Simulation summary

According to LAK on r2SCAN geometries, an O atom (bonded to 3 Ga; 3.09 Å from the defect) at interstitial H (charge -1; as H on metal; nearest metals Zn at 1.6 Å, Zn at 1.7 Å, Ga at 2.7 Å, Zn at 3.0 Å and Ga at 3.5 Å) in gallium zinc oxide (amorphous, 1 Ga per 2 Zn) (remark: such values missed their lab check; a learned potential made the glass; usually not the lowest form at this charge; includes a lasting rearrangement of the glass) has a quadrupole coupling C_Q of ¹⁷O of 5.43 MHz.
At the HSE06 on r2SCAN geometries level, an O atom (bonded to 2 In and 2 Ga; 3.06 Å from the defect) at interstitial H (charge +1; as a hydroxyl; nearest metals Ga at 2.4 Å, In at 2.6 Å, Ga at 2.7 Å, Ga at 3.1 Å and Ga at 3.2 Å) in amorphous In-Ga-Zn-O (In:Ga:Zn = 3:2:1) (remark: such values missed their lab check; a learned potential made the glass; includes a lasting rearrangement of the glass) shows a quadrupole coupling C_Q of ¹⁷O of 2.53 MHz.
According to LAK on r2SCAN geometries, an O atom (bonded to 2 Ga and 1 Zn; 3.49 Å from the defect) at an O vacancy holding two H (charge +2; as one H on metal and a hydroxyl; the missing O was bonded to 2 Ga and 2 Zn; nearest metals Zn at 1.5 Å, Ga at 1.9 Å, Zn at 2.2 Å, Ga at 2.3 Å and Ga at 3.3 Å) in amorphous In-Ga-Zn-O (In:Ga:Zn = 1:3:2) (remark: such values missed their lab check; a learned potential made the glass) has a quadrupole coupling C_Q of ¹⁷O of 5.23 MHz.
At the HSE06 on r2SCAN geometries level, an O atom (bonded to 1 Ga and 3 Zn; 3.88 Å from the defect) at an O vacancy holding one H (charge +1; as H on metal; the missing O was bonded to 4 Zn; nearest metals Zn at 1.8 Å, Zn at 2.1 Å, Zn at 2.7 Å, Zn at 2.8 Å and Ga at 3.5 Å) in amorphous In-Ga-Zn-O (In:Ga:Zn = 1:3:6) (remark: such values missed their lab check; a learned potential made the glass) shows a quadrupole coupling C_Q of ¹⁷O of 3.05 MHz.
At the LAK on r2SCAN geometries level, an O atom (bonded to 1 In and 3 Zn; 3.41 Å from the defect) at an O vacancy (charge +2; the missing O was bonded to 2 In and 2 Zn; nearest metals Zn at 2.2 Å, In at 2.5 Å, In at 2.6 Å, Zn at 2.7 Å and Zn at 3.1 Å) in indium zinc oxide (amorphous, 1 In per 2 Zn) (remark: such values missed their lab check; a learned potential made the glass) shows a quadrupole coupling C_Q of ¹⁷O of -1.12 MHz.
At the r2SCAN with semicore states level, an O atom (bonded to 2 Ga and 1 Zn at 1.81 to 2.03 Å) in amorphous In-Ga-Zn-O (In:Ga:Zn = 1:4:1) (sample 3, generated by quenching, no defect introduced) (remark: such values missed their lab check; a learned potential made the glass) shows a quadrupole coupling C_Q of ¹⁷O of 5.37 MHz.
According to LAK on r2SCAN geometries, an O atom (bonded to 4 In; 3.29 Å from the defect) at interstitial H (charge -1; as a hydroxyl; nearest metals In at 2.5 Å, In at 2.5 Å, In at 2.6 Å, In at 2.9 Å and In at 2.9 Å) in indium zinc oxide (amorphous, 5 In per 1 Zn) (remark: such values missed their lab check; a learned potential made the glass; the structure isn't a minimum in HSE06; it may ionize in a larger cell; metals trap two of the electrons, and in HSE06 such forms are almost never as stable as charge +1; includes a lasting rearrangement of the glass) has a quadrupole coupling C_Q of ¹⁷O of 1.24 MHz.
According to HSE06 on r2SCAN geometries, an O atom (bonded to 2 Ga and 1 Zn; 2.68 Å from the defect) at an O vacancy holding one H (charge -1; as H on metal; the missing O was bonded to 3 Ga; nearest metals Ga at 1.5 Å, Ga at 2.0 Å, Zn at 2.7 Å, Ga at 2.8 Å and Zn at 3.4 Å) in amorphous Ga-Zn oxide (Ga:Zn = 2:1) (remark: such values missed their lab check; a learned potential made the glass; metals trap two of the electrons) has a quadrupole coupling C_Q of ¹⁷O of 5.37 MHz.
According to HSE06 on r2SCAN geometries, an O atom (bonded to 2 In and 2 Ga; to 1 In and 2 Ga without the defect; 2.46 Å from the defect) at interstitial H (charge -1; as a hydroxyl; nearest metals Ga at 2.3 Å, Ga at 2.4 Å, In at 2.6 Å, In at 2.8 Å and Ga at 3.0 Å) in indium gallium oxide (amorphous, 2 In per 1 Ga) (remark: such values missed their lab check; a learned potential made the glass; it may ionize in a larger cell; metals trap two of the electrons, and in HSE06 such forms are almost never as stable as charge +1; includes a lasting rearrangement of the glass) has a quadrupole coupling C_Q of ¹⁷O of 4.22 MHz.
At the r²SCAN level, an O atom (bonded to 3 In and 1 Zn; 3.92 Å from the defect) at an O vacancy (charge 0; the missing O was bonded to 2 Ga and 1 Zn; nearest metals Ga at 1.3 Å, Zn at 1.9 Å, Ga at 2.7 Å, Zn at 2.8 Å and In at 3.4 Å) in amorphous In-Ga-Zn-O (In:Ga:Zn = 2:1:2) (remark: such values missed their lab check; a learned potential made the glass; includes a lasting rearrangement of the glass) shows a quadrupole coupling C_Q of ¹⁷O of -1.97 MHz and a field-gradient asymmetry η of 0.77.
At the HSE06 on r2SCAN geometries level, an O atom (bonded to 1 In and 2 Ga; 2.92 Å from the defect) at an O vacancy with one H 4.1 Å away (charge +1; as H on metal; the missing O was bonded to 3 Ga; the metals nearest to the vacant site are Ga at 2.2 Å, Ga at 2.6 Å, Ga at 2.9 Å, Ga at 3.1 Å and Ga at 3.1 Å) in amorphous In-Ga oxide (In:Ga = 1:5) (remark: such values missed their lab check; a learned potential made the glass) shows a quadrupole coupling C_Q of ¹⁷O of 5.78 MHz.
According to LAK on r2SCAN geometries, an O atom (bonded to 1 In and 2 Ga; 3.98 Å from the defect) at an O vacancy holding two H (charge 0; as two H on metals; the missing O was bonded to 2 In and 1 Ga; nearest metals Ga at 1.9 Å, Ga at 2.7 Å, In at 2.9 Å, Ga at 3.2 Å and In at 3.3 Å) in indium gallium oxide (amorphous, 1 In per 2 Ga) (remark: such values missed their lab check; a learned potential made the glass) has a quadrupole coupling C_Q of ¹⁷O of 5.57 MHz.
At the r²SCAN level, an O atom (bonded to 1 In and 3 Zn; 3.39 Å from the defect) at interstitial H (charge +1; as a hydroxyl; nearest metals In at 2.6 Å, Zn at 2.6 Å, In at 2.6 Å, In at 2.7 Å and In at 3.2 Å) in indium zinc oxide (amorphous, 1 In per 1 Zn) (remark: such values missed their lab check; a learned potential made the glass; the sign means little, as η is near 1) shows a quadrupole coupling C_Q of ¹⁷O of -2.32 MHz and a field-gradient asymmetry η of 0.96.
According to HSE06 on r2SCAN geometries, an O atom (bonded to 4 In; 2.90 Å from the defect) at an O vacancy (charge 0; the missing O was bonded to 3 In and 1 Ga; nearest metals Ga at 1.7 Å, In at 1.9 Å, In at 2.4 Å, In at 2.9 Å and In at 3.5 Å) in amorphous In-Ga-Zn-O (In:Ga:Zn = 10:1:1) (remark: such values missed their lab check; a learned potential made the glass) has a quadrupole coupling C_Q of ¹⁷O of 2.32 MHz.
At the r²SCAN level, an O atom (bonded to 1 Ga and 3 Zn; 3.06 Å from the defect) at interstitial H (charge -1; as a hydroxyl; nearest metals Zn at 2.4 Å, Zn at 2.4 Å, Zn at 2.5 Å, Zn at 2.8 Å and In at 2.9 Å) in amorphous In-Ga-Zn-O (In:Ga:Zn = 1:1:2) (remark: such values missed their lab check; a learned potential made the glass; it may ionize in a larger cell; metals trap two of the electrons, and in HSE06 such forms are almost never as stable as charge +1; includes a lasting rearrangement of the glass) shows a quadrupole coupling C_Q of ¹⁷O of -1.30 MHz and a field-gradient asymmetry η of 0.46.
According to r²SCAN, an O atom (bonded to 4 In; 3.92 Å from the defect) at an O vacancy with one H 2.1 Å away (charge -1; as H on metal; the missing O was bonded to 3 In; the metals nearest to the vacant site are In at 1.6 Å, In at 1.8 Å, In at 2.1 Å, In at 3.6 Å and In at 3.8 Å) in am-In₂O₃ (remark: such values missed their lab check; a learned potential made the glass; it may ionize in a larger cell; metals trap two of the electrons, and in HSE06 such forms are almost never as stable as charge +1) has a quadrupole coupling C_Q of ¹⁷O of -2.13 MHz and a field-gradient asymmetry η of 0.56.
At the HSE06 on r2SCAN geometries level, an O atom (bonded to 4 Zn; 3.64 Å from the defect) at interstitial H (charge +1; as a hydroxyl; nearest metals Zn at 2.3 Å, Zn at 2.5 Å, Zn at 2.5 Å, Zn at 2.6 Å and Zn at 2.7 Å) in gallium zinc oxide (amorphous, 1 Ga per 5 Zn) (remark: such values missed their lab check; a learned potential made the glass) shows a quadrupole coupling C_Q of ¹⁷O of -1.62 MHz.
According to r2SCAN with semicore states, an O atom (bonded to 3 In and 1 Zn at 2.04 to 2.20 Å) in amorphous In-Ga-Zn oxide (In:Ga:Zn = 2:3:1) (defect-free, quenched sample 7) (remark: such values missed their lab check; a learned potential made the glass; the sign means little, as η is near 1) has a quadrupole coupling C_Q of ¹⁷O of -1.92 MHz.
According to LAK on r2SCAN geometries, an O atom (bonded to 3 In and 1 Ga at 1.97 to 2.32 Å) in indium gallium oxide (amorphous, 3 In per 1 Ga) (sample 6, generated by quenching, no defect introduced) (remark: such values missed their lab check; a learned potential made the glass) has a quadrupole coupling C_Q of ¹⁷O of 2.23 MHz.
According to r²SCAN, an O atom (neighbours Ga at 1.83 Å (which has 4 O), Zn at 1.94 Å (4 O), Zn at 2.01 Å (5 O); 1.5 Å from the defect) at an O vacancy (charge +2; the missing O was bonded to 4 Zn; nearest metals Zn at 1.8 Å, Zn at 2.1 Å, Zn at 2.4 Å, Zn at 2.5 Å and Ga at 3.0 Å) in gallium zinc oxide (amorphous, 1 Ga per 1 Zn) (remark: such values missed their lab check; a learned potential made the glass) has a quadrupole coupling C_Q of ¹⁷O of 5.31 MHz and a field-gradient asymmetry η of 0.56.
At the r²SCAN level, an O atom (bonded to 1 In and 3 Zn; 3.00 Å from the defect) at an O vacancy with one H 3.4 Å away (charge -1; as H on metal; the missing O was bonded to 4 Zn; the metals nearest to the vacant site are In at 1.8 Å, Zn at 1.9 Å, Zn at 1.9 Å, Zn at 2.7 Å and Zn at 3.1 Å) in indium zinc oxide (amorphous, 1 In per 3 Zn) (remark: such values missed their lab check; a learned potential made the glass; it may ionize in a larger cell; metals trap two of the electrons, and in HSE06 such forms are almost never as stable as charge +1) shows a quadrupole coupling C_Q of ¹⁷O of 2.13 MHz and a field-gradient asymmetry η of 0.60.
At the r²SCAN level, an O atom (bonded to 3 Ga; 2.46 Å from the defect) at an O vacancy holding one H (charge -1; as H on metal; the missing O was bonded to 3 Ga; nearest metals Ga at 1.4 Å, Ga at 1.7 Å, Ga at 2.1 Å, Ga at 3.1 Å and Ga at 3.5 Å) in am-Ga₂O₃ (remark: such values missed their lab check; a learned potential made the glass; metals trap two of the electrons) shows a quadrupole coupling C_Q of ¹⁷O of 4.80 MHz and a field-gradient asymmetry η of 0.28.
According to HSE06 on r2SCAN geometries, an O atom (bonded to 4 Zn; 3.64 Å from the defect) at interstitial H (charge -1; as a hydroxyl; nearest metals In at 2.5 Å, In at 2.5 Å, Zn at 2.9 Å, In at 2.9 Å and Zn at 3.0 Å) in amorphous In-Ga-Zn-O (In:Ga:Zn = 2:1:3) (remark: such values missed their lab check; a learned potential made the glass; metals trap two of the electrons, and in HSE06 such forms are almost never as stable as charge +1; includes a lasting rearrangement of the glass) has a quadrupole coupling C_Q of ¹⁷O of 2.80 MHz.
According to HSE06 on r2SCAN geometries, an O atom (bonded to 3 In and 1 Zn; 3.65 Å from the defect) (the higher in coupling of 2 such) at interstitial H (charge -1; as a hydroxyl; nearest metals Zn at 2.5 Å, In at 2.5 Å, Zn at 2.5 Å, In at 2.9 Å and Zn at 3.1 Å) in indium zinc oxide (amorphous, 2 In per 1 Zn) (remark: such values missed their lab check; a learned potential made the glass; it may ionize in a larger cell; metals trap two of the electrons, and in HSE06 such forms are almost never as stable as charge +1) has a quadrupole coupling C_Q of ¹⁷O of 2.08 MHz.
At the r²SCAN level, an O atom (bonded to 2 In and 2 Ga; 2.39 Å from the defect) at an O vacancy with one H 3.5 Å away (charge -1; as H on metal; the missing O was bonded to 1 In and 2 Ga; the metals nearest to the vacant site are In at 1.5 Å, Ga at 1.7 Å, In at 2.6 Å, Ga at 2.9 Å and Ga at 3.2 Å) in amorphous In-Ga-Zn oxide (In:Ga:Zn = 1:2:1) (remark: such values missed their lab check; a learned potential made the glass; metals trap two of the electrons, and in HSE06 such forms are almost never as stable as charge +1) shows a quadrupole coupling C_Q of ¹⁷O of 2.95 MHz and a field-gradient asymmetry η of 0.83.
According to r²SCAN, an O atom (bonded to 2 Ga and 1 Zn; 3.43 Å from the defect) at interstitial H (charge +1; as a hydroxyl; nearest metals Ga at 2.4 Å, Ga at 2.6 Å, Ga at 2.8 Å, In at 3.1 Å and Zn at 3.1 Å) in amorphous In-Ga-Zn-O (In:Ga:Zn = 2:1:1) (remark: such values missed their lab check; a learned potential made the glass) has a quadrupole coupling C_Q of ¹⁷O of -4.65 MHz and a field-gradient asymmetry η of 0.29.
At the HSE06 on r2SCAN geometries level, an O atom (bonded to 1 In and 2 Ga; 3.09 Å from the defect) at an O vacancy holding one H (charge +1; as H on metal; the missing O was bonded to 3 Ga; nearest metals Ga at 1.7 Å, Ga at 2.0 Å, Ga at 2.3 Å, Ga at 3.3 Å and In at 3.5 Å) in indium gallium oxide (amorphous, 1 In per 1 Ga) (remark: such values missed their lab check; a learned potential made the glass) shows a quadrupole coupling C_Q of ¹⁷O of 5.51 MHz.
According to LAK on r2SCAN geometries, an O atom (bonded to 2 Ga and 1 Zn; 2.73 Å from the defect) at interstitial H (charge -1; as H on metal; nearest metals Zn at 1.6 Å, Ga at 1.8 Å, Ga at 2.7 Å, Ga at 2.8 Å and Ga at 2.8 Å) in gallium zinc oxide (amorphous, 5 Ga per 1 Zn) (remark: such values missed their lab check; a learned potential made the glass; usually not the lowest form at this charge) has a quadrupole coupling C_Q of ¹⁷O of 5.36 MHz.
According to HSE06 on r2SCAN geometries, an O atom (bonded to 1 In and 2 Ga; 2.46 Å from the defect) at an O vacancy holding two H (charge 0; as two H on metals; the missing O was bonded to 2 In, 1 Ga and 1 Zn; nearest metals In at 2.0 Å, In at 2.2 Å, Ga at 2.3 Å, Zn at 2.8 Å and Ga at 3.3 Å) in amorphous In-Ga-Zn-O (In:Ga:Zn = 3:1:2) (remark: such values missed their lab check; a learned potential made the glass; includes a lasting rearrangement of the glass) has a quadrupole coupling C_Q of ¹⁷O of 3.92 MHz.
At the HSE06 on r2SCAN geometries level, an O atom (bonded to 1 In, 1 Ga and 1 Zn; 1.92 Å from the defect) at interstitial H (charge +1; as a hydroxyl; nearest metals Zn at 2.4 Å, Ga at 2.5 Å, In at 2.7 Å, In at 2.7 Å and In at 3.0 Å) in amorphous In-Ga-Zn-O (In:Ga:Zn = 5:1:6) (remark: such values missed their lab check; a learned potential made the glass; includes a lasting rearrangement of the glass; the sign means little, as η is near 1) shows a quadrupole coupling C_Q of ¹⁷O of 3.57 MHz.